crystal, space group, case, theory, remark, net moment [μB/atom]
(100) Mn1 Ni5 surface, Cmmm, film thickness 5.2 Å, vdW-DF2, -, 1.05
(100) B2 C1 Ni2 Tb1 surface, I4/mmm, film thickness 3.5 Å, DFT-PBEsol, -, 0.98
Ir1 Lu4 O12 Sc2, P1, -, r²SCAN+D3(BJ), -, 0.16
CoPtCu4, P-3m1, "(11-20) surface, 7.8 Å film", BEEF-vdW, -, 0.27
TmMnO3, Pnma, -, HSEsol, -, 1.20
Cl6 K1 V2, P-31m, -, DFT-PBEsol, -, 0.56
Br6 Cu2 Ir1, R-3, -, rVV10, -, 0.11
VPdAu, I4mm, "(110) surface, 3.9 Å film", HSEsol, doubtful, 0.94
Co1 Fe2 Ge8 Ni1, Immm, -, DFT-r2SCAN, -, 0.12
(100) Al1 Ni5 Pt6 surface, C2/m, film thickness 6.5 Å, DFT-HSE06, -, 0.66
(100) Ni7 Rh3 surface, C2/m, film thickness 12.7 Å, DFT-r2SCAN, -, 0.92
Co4 Fe4 Mn2 Pd1 Pt1, C2/m, -, DFT-PBEsol, -, 2.16
(10-10) Hg2 U1 surface, P6/mmm, film thickness 8.8 Å, WC, -, 1.18
MnCo3Al2, P4/mmm, -, DFT-PBEsol, -, 0.70
CaCo2As2, P4/nmm, "(100) surface, 8.1 Å film", DFT (LDA), -, 0.00
Co2 Cu3 Ni1 Ru1, Fmm2, -, DFT-r2SCAN, -, 0.65